Calculated properties

When an In atom (bonded to 5 O; 3.20 Å from the defect) at interstitial H (charge -1; as H on metal; nearest metals Zn at 1.6 Å, Ga at 1.8 Å, In at 3.0 Å, In at 3.2 Å and Zn at 3.3 Å) in amorphous In-Ga-Zn oxide (In:Ga:Zn = 2:1:1) is calculated with HSE06 on r²SCAN geometries (remark: such values missed their lab check, which had only other elements; a learned potential made the glass; usually not the lowest form at this charge), the C_Q(¹¹⁵In) is 168 MHz.
We ran LAK on r²SCAN geometries on an In atom (bonded to 5 O; 3.27 Å from the defect) at interstitial H (charge -1; as H on metal; nearest metals Zn at 1.7 Å, In at 1.7 Å, Zn at 2.5 Å, In at 3.1 Å and In at 3.3 Å) in non-crystalline In–Ga–Zn oxide with [In]:[Ga]:[Zn] = 5:1:3 (remark: such values missed their lab check, which had only other elements; a learned potential made the glass; usually not the lowest form at this charge) and found that its C_Q(¹¹⁵In) is 145 MHz.
We ran r²SCAN on an In atom (bonded to 5 O at 2.05 to 2.46 Å) in amorphous In-Ga-Zn oxide (In:Ga:Zn = 4:1:1) (defect-free, quenched sample 2) (remark: such values missed their lab check, which had only other elements; a learned potential made the glass) and found that its C_Q(¹¹⁵In) is 217 MHz and its quadrupole asymmetry parameter η is 0.87.
When an In atom (bonded to 7 O; to 6 O without the defect; 3.18 Å from the defect) at interstitial H (charge +1; as a hydroxyl; nearest metals In at 2.7 Å, In at 2.7 Å, In at 2.9 Å, Ga at 2.9 Å and In at 3.0 Å) in a-InGaO (In:Ga = 1:1) is calculated with HSE06 on r²SCAN geometries (remark: such values missed their lab check, which had only other elements; a learned potential made the glass), the C_Q(¹¹⁵In) is -199 MHz.